First-principles data

When CoZrO3 [R-3] is calculated with vdW-DF-cx+U, the magnetic moment is 0.60 μB/atom.

We ran r²SCAN on KHgN3O6 [R3] and found that its bulk modulus is 28 GPa.

We ran HSE06 on NiPtSe2 [Pnnm] (using the NiPdSe2 cell parameters) and found that its density of states within about 0.2 eV of the Fermi level is 0.318 states/eV per atom.

When Cs2LiRhF6 [P-3m1] is calculated with PBEsol, the volume is 16.9 Å³/atom.

We ran r²SCAN on La2Cu2S5 [P4_2/m] and found that its formation energy is -1.44 eV/atom.

When Co5AgCu [I4mm] is calculated with r²SCAN, the formation energy is 0.18 eV/atom.

When V11Co [Immm] (-1.2% uniaxial strain parallel to [001]) is calculated with r²SCAN, the density of states within about 0.4 eV of the Fermi level is 1.221 states/eV per atom, the energy relative to the unstrained cell is 0.456 meV/atom and the uniaxial stress, positive in tension is -1.192 GPa.

When SnTiSe4 [P-42c] is calculated with SevenNet-l3i5 (machine-learned potential), the lowest optical phonon at the zone centre (negative if imaginary) is 22.27 cm⁻¹.

When MgHf3N4 [I4/mmm] (+2.25% uniaxial strain parallel to [001]) is calculated with PBEsol, the volume is 11.2 Å³/atom.

When TiMo3Se2Te6 [P3m1] (-1.5% biaxial strain in the (0001) plane, other dimensions held) is calculated with r²SCAN, the density of states within about 0.4 eV of the Fermi level is 0.294 states/eV per atom.

We ran LDA on tantalum(IV) fluoride (TaF4) [I4/mmm] and found that its elastic constant C33 is 74.66 GPa, its elastic constant C44 is 24.27 GPa and its Poisson's ratio (Hill average) is 0.252.

When KNa2MnO3 [Pnma] is calculated with PBE+U, the magnetic moment is 0.57 μB/atom.